[HSE06+SOC] Sr3B2S6 [C2/c], conduction-band electrons: Seebeck coefficient at 300 K (doping 1e+18 per cm³) = -631 μV/K, Seebeck coefficient at 300 K (doping 1e+19 per cm³) = -434 μV/K, Seebeck coefficient at 300 K (doping 1e+20 per cm³) = -243 μV/K, Seebeck coefficient at 300 K (doping 1e+21 per cm³) = -78 μV/K
[HSE06+SOC] triclinic tungsten(VI) oxide, hole carriers: Seebeck coefficient at 300 K (doping 1e+18 per cm³) = 723 μV/K, Seebeck coefficient at 300 K (doping 1e+19 per cm³) = 525 μV/K, Seebeck coefficient at 300 K (doping 1e+20 per cm³) = 328 μV/K, Seebeck coefficient at 300 K (doping 1e+21 per cm³) = 142 μV/K
[r2SCAN+SOC] Si7C [P-43m], conduction-band electrons (remark: The undoped crystal's own electrons and holes change the coefficient by 10 μV/K or more up to 10¹⁹ per cm³ at 300 K, up to 10²⁰ at 600 K and up to 10²⁰ at 900 K, and the second set's often at heavier doping and lower temperature too. Those values, of which some even have their sign reversed, hang on the overlap, and on giving electrons and holes the same relaxation time. r2SCAN can close a real gap. HSE06 gives these bands a gap of 0.20 eV): Seebeck coefficient at 300 K (doping 1e+18 per cm³) = 38 μV/K, Seebeck coefficient at 300 K (doping 1e+19 per cm³) = 33 μV/K, Seebeck coefficient at 300 K (doping 1e+20 per cm³) = -30 μV/K, Seebeck coefficient at 300 K (doping 1e+21 per cm³) = -26 μV/K
[r2SCAN+SOC] Cu2HgSiTe2S2 [C2], electrons (remark: The undoped crystal's own electrons and holes change the coefficient by 10 μV/K or more up to 10¹⁸ per cm³ at 600 K and up to 10¹⁹ at 900 K, and the second set's often at heavier doping and lower temperature too. Those values hang on the gap, and on giving electrons and holes the same relaxation time. r2SCAN usually makes a gap too narrow. HSE06 gives these bands a gap of 0.96 eV): Seebeck coefficient at 300 K (doping 1e+18 per cm³) = -230 μV/K, Seebeck coefficient at 300 K (doping 1e+19 per cm³) = -107 μV/K, Seebeck coefficient at 300 K (doping 1e+20 per cm³) = -67 μV/K